compound	space group	case	theory	remark	result	measured
Ga2TaSbO8	Cmmm	at 3 GPa	PBEsol	-	theoretical smallest direct gap 1.699 eV	-
Lu6ZnIn2	P-62m	-	PBEsol	-	DOS within ~0.2 eV of E_F 1.409 states/eV per atom	-
C38H52N2Te2	P-1, triclinic	-	rVV10	doubtful: the cell isn't fully relaxed	theoretical band gap 1.45 eV	-
TiSn3Se8	-	sheet, +0.75% in-plane uniaxial strain perpendicular to the shortest lattice vector	HSE06	-	in-plane transverse strain -0.153 %	-
HfTiTe4	P2/m, monoclinic	-	HSE06+D3(BJ)	doubtful: it includes the strain energy of another functional's geometry	relative energy vs. the P2/c polymorph 0.320 meV per atom	-
Rb2TeSeS4	P1, triclinic	[001] axis strained uniaxially by +1.2%	HSE03+SOC	-	theoretical smallest direct gap 1.826 eV	-
Co3In2	P-3m1, trigonal	-	PET-OMat-S (machine-learned potential)	-	Hill shear modulus 23.86 GPa; isotropic Young's modulus in the Voigt–Reuss–Hill (VRH) scheme 66.41 GPa; elastic tensor component C11 146.0 GPa; elastic tensor component C12 116.0 GPa; elastic tensor component C13 72.08 GPa; elastic tensor component C33 126.0 GPa	-
Mg4NiRhPd2Sb4	I222, orthorhombic	-	r²SCAN	doubtful: it includes the strain energy of another functional's geometry	E_f -0.52 eV per atom	-
CoPt4Cu3	P3m1	-	PET-OMat-S (machine-learned potential)	-	elastic tensor component C44 49.36 GPa; Poisson's ratio ν_H in the Hill approximation 0.331; speed of sound (longitudinal, polycrystalline) 4.342 km s⁻¹; aggregate shear-wave velocity V_S 2.180 km s⁻¹; Debye temperature from elastic wave velocities 303.0 K	-
Ta2TiSi2C5	P3m1, trigonal	P3m1 ordered phase, 40% dissimilar pairs	HSE06	-	theoretical band gap 0.00 eV	-
La2Te2HF	P-6m2	-	TASK	-	electron effective mass 0.42 m₀	-
wurtzite-stannite Cu2HgGeS4	-	at a pressure of 12 GPa	GLLB-SC	-	theoretical smallest direct gap 1.560 eV	Cu2HgGeS4 (high-temperature orthorhombic, Pmn21) at ambient pressure: band gap 1.6 eV
Ga2Al6N6AsP	Cm, monoclinic	[100] axis strained uniaxially by +2%	SOGGA	-	E(ε) − E(0) 3.828 meV per atom; axial stress under uniaxial loading (tensile positive) 4.820 GPa	-
K3AsP2	C2/c, monoclinic	-	r²SCAN	-	electron effective mass 2.24 m₀	-
ZrWCSi	R3m, rhombohedral	-	RPA@r2SCAN	-	E_f -0.32 eV per atom	-
Co2NiCu2Al5	Cm	-	SevenNet-l3i5 (machine-learned potential)	-	mean atomic volume 13.4 Å3/atom	-
Pd2PtB2	C2	-	PBEsol	-	mean atomic volume 11.9 Å3/atom	-
BaSrPdAg3Ga4	I2_12_12_1, orthorhombic	[001] axis strained uniaxially by +3%	r2SCAN+D3(BJ)-ATM	-	DOS within ~0.4 eV of E_F 0.506 states/eV per atom	-
YHfNO2	I212121	at 10 GPa	HSE06	-	mean atomic volume 12.3 Å3/atom	-
Cu3Ga	Fm-3m, cubic	-	mBEEF	-	theoretical band gap 0.00 eV	-
NaCaLuH6	P-6, hexagonal	-	PET-OMat-S+D3(BJ) (machine-learned potential)	-	lowest zone-center optical phonon frequency (negative if imaginary) 49.38 1/cm	-
C10H6Cl2AuI4N2	P-1, triclinic	biaxially strained by -1% in the (001) plane	r2SCAN+D3(BJ)	-	theoretical band gap 0.00 eV	-
Ce4PdPtN4	Cmmm, orthorhombic	-	PET-OMat-S (machine-learned potential)	-	bulk modulus 134 GPa	-
TlZnI3	C2/m, monoclinic	-	HSE06	-	theoretical smallest direct gap 3.753 eV; median energy of optical excitations 6.268 eV	-
Ba6SiGeO2	I-42m, tetragonal	[110] axis strained uniaxially by +3%	HSE06	-	theoretical smallest direct gap 0.289 eV	-
Rb2CaMgBi2	P-4m2	-	r²SCAN	-	mean atomic volume 39.3 Å3/atom	-
MgRh6Pt	C2/m, monoclinic	-	PET-OMat-S (machine-learned potential)	-	bulk modulus 206 GPa	-
Ag5Cu3	P2/m	-	EAM (force field)	-	Hill shear modulus 31.63 GPa; isotropic Young's modulus in the Voigt–Reuss–Hill (VRH) scheme 87.31 GPa; Poisson's ratio ν_H in the Hill approximation 0.380; speed of sound (longitudinal, polycrystalline) 4.044 km s⁻¹; aggregate shear-wave velocity V_S 1.779 km s⁻¹; Debye temperature from elastic wave velocities 241.6 K	-
GeBr4	I-42m	at 3 GPa	r2SCAN+D3(BJ)	-	electron effective mass 0.81 m₀	-
SrAu5	P6/mmm, hexagonal	-	PET-OMat-S (machine-learned potential)	-	bulk modulus 87 GPa	-
SrCaCuO2F2	Cmcm	-	SevenNet-0 (machine-learned potential)	-	bulk modulus 92 GPa	-
W4Cr9	R-3m	-	MACE-MPA-0 (machine-learned potential)	-	Hill shear modulus 85.27 GPa; isotropic Young's modulus in the Voigt–Reuss–Hill (VRH) scheme 223.3 GPa; elastic tensor component C11 318.4 GPa; elastic tensor component C12 144.8 GPa; elastic tensor component C13 128.6 GPa; elastic tensor component C33 317.8 GPa	-